Calculated properties

Hf$_{12}$O$_{23}$ (P1, no. 1), (001) surface by DFT-r2SCAN => surface energy 1.44 J m-2
LiCuCdSiSe$_{4}$ (I$\bar{4}$, no. 82) by HSEsol => calculated minimum direct band gap 2.43 eV, calculated E$_{gap}$ with SO coupling 2.35 eV, volumetric mass density 4.79 g/cm^3, ΔE vs. competing phases 3 meV per atom
TmHfN2 (R-3m), (10-17) surface by DFT-PBEsol => electron work function 2.62 eV
LiPd$_{2}$Al$_{3}$ (P$\bar{3}$m1, no. 164) by DFT-r2SCAN => formation energy per atom -0.73 eV per atom
W$_{3}$Ni$_{4}$Pt$_{2}$ (Immm, no. 71) by DFT-r2SCAN => V/N 13.2 Å3/atom
Co$_{2}$Ni (Immm, no. 71) by DFT-r2SCAN => V/N 10.6 Å3/atom
K$_{4}$Ba$_{4}$Bi$_{4}$HfSn$_{3}$O$_{24}$ (Fmmm, no. 69) by DFT-r2SCAN => volumetric mass density 7.10 g/cm^3, ΔE vs. competing phases 30 meV per atom, cohesive energy E$_{c}$ 4.63 eV per atom
Cs9Ag3As2I6 (R-3m) by DFT-HSE06 => calculated bandgap energy 2.28 eV
Ti$_{2}$Mo$_{3}$Al (P$\bar{3}$m1, no. 164) by DFT-r2SCAN (remark: the magnetic order is undecided) => net magnetization 0.14 μB/atom
VPt$_{2}$N (R3m, no. 160) by DFT-r2SCAN => volumetric mass density 14.71 g/cm^3, ΔE vs. competing phases 234 meV per atom, cohesive energy E$_{c}$ 5.65 eV per atom, DOS at E$_{F}$ 0.70 per eV per atom
YPtAlO$_{5}$ (Pbam, no. 55) by DFT-r2SCAN => G-modulus 90 GPa, Young's modulus of elasticity 233 GPa
6H-BaRuO$_{3}$ (P6$_{3}$/mmc, no. 194) by DFT-r2SCAN => volumetric mass density 7.07 g/cm^3, ΔE vs. competing phases -27 meV per atom, cohesive energy E$_{c}$ 5.42 eV per atom, DOS at E$_{F}$ 0.24 per eV per atom
CaTi$_{6}$VN$_{8}$ (Fm$\bar{3}$m, no. 225), (100) surface by DFT-r2SCAN => surface energy 1.20 J m-2
Mn$_{3}$Pd$_{2}$ (Pmmm, no. 47) by r2SCAN+rVV10 => net magnetization 0.00 μB/atom
K4Sr4BiV3O16 (P1) by r2SCAN+U => G-modulus 29 GPa, Young's modulus of elasticity 74 GPa
Ni$_{24}$Pt$_{7}$AuGe$_{30}$SiB (P1, no. 1) by DFT-r2SCAN => formation energy per atom -0.28 eV per atom
ordered BeTe$_{0.25}$S$_{0.75}$ (Pmn2$_{1}$, no. 31) by a search for surface states (r2SCAN) (remark: may differ on a face or cut of like energy) => calculated total in-gap energy width of surface states 0.34 eV, calculated energy by which filled surface states extend into the bandgap 0.16 eV, calculated energy depth to which empty surface states extend into the bandgap 0.18 eV
K2HfSi3O9 (P63/m), (10-10) surface by DFT-r2SCAN => IP 6.54 eV
BaZnS$_{2}$ (Pnma, no. 62), Sb$_{\mathrm{S}}$ defect by the study of a defect (r2SCAN, against HSE06's band edges) => defect formation energy E$_{f}$ (E$_{F}$ at midgap, most favorable chemical potentials) 1.27 eV
NaNO$_{3}$ (R$\bar{3}$, no. 148) by DFT-HSE06 => calculated minimum direct band gap 4.54 eV
Ca6HfO8 (Cmmm) by DFT-HSE06 => formation energy per atom -3.10 eV per atom
Na$_{2}$ZnSiSe$_{4}$ (I$\bar{4}$2m, no. 121) by DFT-HSE06 => calculated bandgap energy 2.98 eV
Ca$_{2}$Sm$_{3}$Pt$_{3}$ (P6$_{3}$/mcm, no. 193), H$_{\mathrm{i}}$ defect by DFT-r2SCAN (remark: 4f moments left out) => E$_{b}$ of one added H atom 0.86 eV, effective volume of one added hydrogen atom -2.0 Å^3, change in total cell magnetisation on addition of one hydrogen atom 0.00 Bohr magnetons
Mg$_{2}$As$_{2}$O$_{7}$ (P2$_{1}$/c, no. 14) by DFT-HSE06 => calculated bandgap energy 5.40 eV